Calculated properties

With GGA-PBEsol, we obtain for SnAg [P-6m2, No. 187] a formation enthalpy of 0.07 eV per atom.

Calculations on La2Li2Si2Ge [Cmc21, No. 36] with GGA-PBEsol yield a formation enthalpy of -0.67 eV per atom.

Calculations on InGaO3 [R3m] with MACE-MPA-0 (machine-learned potential) yield a formation enthalpy of -1.46 eV per atom.

With PET-MAD-S 1.6 (machine-learned potential), we obtain for NbSSe [P63mc, No. 186] (remark: doubtful: it includes the strain energy of another functional's geometry) a formation enthalpy of -1.09 eV per atom.